compound  symmetry  system  method  remark  result
At4 Ta1  C2/m, no. 12  tellurium-for-astatine substitution (site 3 of 3), substituted fraction x = 1/24  TM  doubtful: it includes the strain energy of another functional's geometry  substitution energy 0.89 eV
Au1 Rh1 Zr1  I4mm, no. 107  copper-for-rhodium substitution, substituted fraction x = 1/9  HSE03  -  DOS near EF (about ±0.4 eV) 0.401 states/eV per atom
GaNbO4  P2/c  (010) surface, 16.7 Å film  r²SCAN+D3(BJ)-ATM  -  surface energy 1.39 J m⁻²
OsSbTe  P21/c  neutral Os vacancy, 36-atom cell  r2SCAN meta-GGA  -  calculated largest spacing between adjacent energy levels near the Fermi level 0.251 eV; calculated energy of the lowest unoccupied state relative to the highest occupied state 0.000 eV
orthorhombic perovskite MgTiO3  Pnma  -  rSCAN  -  hole effective mass (harmonic mean over directions) 0.754 m₀
Mo2 Ta1 Ti1  P4mm, no. 99  (110) slab, 8.9 Å thick  r2SCAN meta-GGA  -  surface energy 2.54 J m⁻²
Al4 As1 Ga2 P5  Cm, no. 8  lead-for-aluminum substitution (site 3 of 4), substituted fraction x = 1/12  PBEsol+D3(BJ)  -  calculated largest spacing between adjacent energy levels near the Fermi level 0.939 eV; calculated energy of the lowest unoccupied state relative to the highest occupied state 0.000 eV
B2 Co1 Ni3  Fmm2, no. 42  -  DFT (PBEsol)  -  magnetization M 0.13 μB/atom
AgTeI  C2/m  -  HSE06 hybrid DFT  doubtful  electron effective mass 0.24 m₀
C3 Hf4 Mo1 N2  R3̄m, no. 166  boron-for-nitrogen substitution, substituted fraction x = 1/6  r2SCAN meta-GGA  -  DOS near EF (about ±0.4 eV) 0.241 states/eV per atom
Re2 S1 Se1 Te2  P1̄, no. 2  2D form, layer count 3  rVV10  -  electron affinity χ 4.24 eV
B2 Ta3  P4/mbm, no. 127  scandium-for-tantalum substitution (12-fold site), substituted fraction x = 1/18  BEEF-vdW  doubtful: it includes the strain energy of another functional's geometry  substitution energy 1.18 eV
Lu6 O12 Ru1  R3̄, no. 148  -  AM05  -  DOS near EF (about ±0.4 eV) 0.358 states/eV per atom; spin polarization near the Fermi level 48.50 %; largest local magnetic moment (spin contribution) 1.327 μB
B1 In3 N4  P6₃mc, no. 186  -  r2SCAN meta-GGA  -  ΔEf -0.16 eV atom⁻¹
Al1 Ga3 Mg2 O8  C2/m, no. 12  neutral gallium vacancy (6-fold site), 28-atom cell, chemical potentials of the pure elements  DFT (PBEsol)  -  ΔEf 9.15 eV
In8Sn3  C2/m  (110) surface, 4.3 Å film  WC  doubtful  DOS near EF (about ±0.2 eV) 0.489 states/eV per atom
Ir3 La1 Pt2  P6/mmm, no. 191  neutral lanthanum vacancy, 36-atom cell, chemical potentials of the pure elements  HSE06 hybrid DFT  doubtful: it includes the strain energy of another functional's geometry  ΔEf 7.27 eV
hP12-WB2  P63/mmc  Ir substituting for W, 1 in 16  MACE-MPA-0 (machine-learned potential)  -  substitution energy 1.13 eV
Ag1 Al1 Ru1 Ti1  I4̄m2, no. 119  (100) slab, 5.6 Å thick  r2SCAN meta-GGA  -  work function φ 4.40 eV
Zn3GeSb4  I-42m  neutral Ge-on-Zn antisite (site 1 of 2), 32-atom cell, from the pure elements  HSE06 hybrid DFT  doubtful: it includes the strain energy of another functional's geometry  ΔEf -0.56 eV
Mo2 O6 V1  P4₂/mnm, no. 136  -  BEEF-vdW  -  DOS near EF (about ±0.4 eV) 0.513 states/eV per atom; spin polarization near the Fermi level 32.37 %; largest local magnetic moment (spin contribution) 1.214 μB
Ca6 F1 O5  C2/m, no. 12  (010) slab, 10.1 Å thick  r²SCAN+D3(BJ)  -  DOS near EF (about ±0.2 eV) 0.180 states/eV per atom
δ-Al₃Ni₂  -  (112̄0) slab, 4.0 Å thick  HSE06 hybrid DFT  doubtful: it includes the strain energy of another functional's geometry  surface energy 1.84 J m⁻²
Mo1 Pt2 Si3  Pmc2₁, no. 26  -  MS0  -  ΔEf -0.54 eV atom⁻¹